First-principles data

Formula  Space group  Functional  Result
K2SrC2O6  R-3m  GGA-PBEsol  shear modulus (Hill average) 20.05 GPa; Young's modulus (Hill average) 52.60 GPa; elastic constant C11 98.37 GPa; elastic constant C12 36.32 GPa; elastic constant C13 29.17 GPa
Cd2HgS2Se  P3m1  Stillinger-Weber (force field)  shear modulus (Hill average) 31.76 GPa; Young's modulus (Hill average) 81.13 GPa; elastic constant C11 105.5 GPa; elastic constant C12 40.23 GPa; elastic constant C13 36.23 GPa; elastic constant C33 109.8 GPa